Simulation summary

crystal; case; method; remark; work function after adsorption [eV]
clean C54 TiSi₂(001) surface; intact adsorbed Si(OEt)4, adsorbed at a surface density of 0.64 × 10¹⁴ per cm²; r2SCAN on r2SCAN+rVV10 geometries; "the thin slab distorts; the surface is metastable, as it has a lower form"; 3.45
bare Cu(111); intact adsorbed Zr(NEtMe)4, coverage 0.67 per nm²; r2SCAN on r2SCAN+rVV10 geometries; -; 3.56
(2×2)-O_fcc/Ir(111) at θ_O = 0.25; intact adsorbed CF3, adsorbed at a surface density of 0.98 × 10¹⁴ per cm²; r2SCAN on r2SCAN+rVV10 geometries; a bond of the surface opens; 6.07
TiN(111), with a full layer of NH in the places of the next N; reacted CO2 (turned into CHNO2 (with NH from the slab, on Ti)), coverage 1.08 per nm²; r2SCAN on r2SCAN+rVV10 geometries; "an idealized termination; other products may be lower"; 3.79